Computed values

[B2GP-PLYP-D3(BJ)//ωB97X-D3(BJ)] electron-attachment-induced cleavage of vapor-phase AlCl3(AsH3) into neutral AlCl2(AsH3) and the atomic chlorine anion (remark: not checked against measurements): minimum energy thermochemically required for the reaction at 0 K = 1.64 eV
[B2GP-PLYP-D3(BJ)//ωB97X-D3(BJ)] the gas-phase dissociative ionization e⁻ + SnCl2(OMe2) → SnCl2⁺ + Me2O + 2 e⁻ (remark: not checked against measurements): minimum energy thermochemically required for the reaction at 0 K = 10.75 eV